{"compound": "HfZrO4", "space_group": "Cmmm", "system": "W on Zr's site, with the pure elements as reservoirs", "method": "rev-vdW-DF2 with HSE06 band edges", "remark": "not checked against measurements", "E_form (E_F at midgap) [eV]": 4.07, "q minimizing the formation energy E_f(q) at E_F = E_g/2 above the VBM [e]": 2}
{"compound": "ordered Ga0.125Al0.875N", "space_group": "Cm, No. 8", "system": "C_{N}, an ordered alloy, on the 2a site with 3 Al + 1 Ga neighbours at a mean 1.91 Å, with the pure elements as reservoirs", "method": "rev-vdW-DF2 with HSE06 band edges", "remark": "not checked against measurements", "E_form (E_F at midgap) [eV]": 3.84, "q minimizing the formation energy E_f(q) at E_F = E_g/2 above the VBM [e]": -1}